Within rev-vdW-DF2, AlH3(N(CH3)3) adsorbed on Mo(110) precovered with 2.9 (CH3)3CN per nm² (1.75 nm² surface supercell) (remark: it may split as it lands) is found to have a d_min(Al–Mo), adsorbate Al to surface Mo of 2.58 Å, a d_min(H–Mo), adsorbate H to surface Mo of 1.84 Å, an internal Al-N bond length of the adsorbate of 2.09 Å, a longest intra-adsorbate C-N bond length of 1.49 Å and a longest intra-adsorbate Al-H bond length of 1.80 Å.

gaseous TiMe3 (name: trimethyltitanium) was studied in binary-encounter-Bethe (BEB) theory on G0W0 levels//ωB97X-D3(BJ) (remark: not checked against measurements), where its total electron ionization cross section at 8 eV equals 0.0222 Å², its total electron ionization cross section at 10 eV equals 0.309 Å², its total electron ionization cross section at 12 eV equals 1.15 Å², its total electron ionization cross section at 15 eV equals 2.94 Å², its total electron ionization cross section at 20 eV equals 6.41 Å² and its total electron ionization cross section at 30 eV equals 11.0 Å².

interstitial Ga near the interface of amorphous Al2O3 on amorphous InGaZn4O7 (4.7 Å into the amorphous Al2O3 from interface 1, bonded to 5 O at charge +3, bonded to 1 Al + 2 O at charge +1) was studied in HSE06 (remark: one site in one model; one charge is only metastable; not converged with the cell's size; this method missed its lab check), where its Fermi level above the amorphous InGaZn4O7 VBM at which charge states +3 and +2 have equal formation energy equals 3.58 eV, its energy from the +3/+2 transition level up to the amorphous InGaZn4O7 CBM equals -1.10 eV, its Fermi level above the amorphous Al2O3 VBM at which charge states +3 and +2 have equal formation energy equals 3.69 eV, its energy from the +3/+2 transition level up to the amorphous Al2O3 CBM equals 1.74 eV, its Fermi level above the amorphous InGaZn4O7 VBM at which charge states +3 and +1 have equal formation energy equals 2.86 eV and its energy from the +3/+1 transition level up to the amorphous InGaZn4O7 CBM equals -0.39 eV.

HBr on GaAs(110) with full OH coverage of the top Ga atoms and full H coverage of the top As atoms (one per atom) (molecular adsorption, coverage 0.74 nm⁻²) was studied in rev-vdW-DF2//r2SCAN+rVV10 (remark: not checked against measurements; the surface is metastable, as it has a lower form; at best metastable, as a reacted form is lower in r2SCAN+rVV10), where its adsorption energy (negative if bound) equals -0.26 eV.

the reaction CH3NNH* → CH3NN* + H* on Pt(111) was studied in harmonic transition-state theory on optB88-vdW//rev-vdW-DF2 (remark: the same calculation in rev-vdW-DF2 missed its lab check on barriers), where its 200 °C forward rate constant, log10(k/s⁻¹) equals 7.2, its 300 °C forward rate constant, log10(k/s⁻¹) equals 8.1, its 400 °C forward rate constant, log10(k/s⁻¹) equals 8.8, its log10 of the backward rate constant in site⁻¹ s⁻¹ at 300 °C and unit coverages equals 4.5 and its log10 of the reactive sticking probability at 300 °C equals 0.0.

Within PBEsol, diffusion of the interstitial F along the coincidence interface of tetragonal MoSi2(110) with Ti-terminated TiN(111) (coincidence-site match of 4:9 surface cells, θ = 0.1°, TiN strain 0.9%, 0.6%) (remark: the same calculation in r2SCAN missed its lab check; an idealized interface) is found to have a segregation energy relative to the same defect in bulk MoSi2 (negative = favourable) of -4.06 eV.

Within HSE06 on r2SCAN geometries, an In atom (bonded to 6 O; 3.56 Å from the defect) at an O vacancy with one H 3.6 Å away (charge -1; as H on metal; the missing O was bonded to 2 In and 2 Zn; the metals nearest to the vacant site are In at 1.8 Å, In at 2.1 Å, Zn at 2.3 Å, Zn at 2.4 Å and In at 3.5 Å) in amorphous InGaZnO_x (In/Ga/Zn molar ratio 1/1/4) (remark: such values missed their lab check, which had only other elements; a learned potential made the glass; it may ionize in a larger cell; metals trap two of the electrons, and in HSE06 such forms are almost never as stable as charge +1) is found to have a ¹¹⁵In quadrupole coupling C_Q (eQV_zz/h) of 201 MHz.

Within DD-r2SCAN, P replacing Si neighboring Y replacing Zr in zircon-type ZrSiO4 (most stable configuration of each charge state) (remark: the supercell may bias an open shell's anisotropy; not checked against measurements) is found to have a change in formation energy per unit tensile biaxial strain in the (001) plane for charge state +1 with the Fermi level at the valence band maximum of -225 meV/%, a lowest slope of formation energy vs. tensile strain among defect orientations, uniaxial stress along [100], charge +1, Fermi level at the valence band maximum of -137 meV/% and an upper limit over orientations of the formation energy vs. tensile strain slope, uniaxial stress along [100], charge +1, Fermi energy at the valence band edge of -77 meV/%.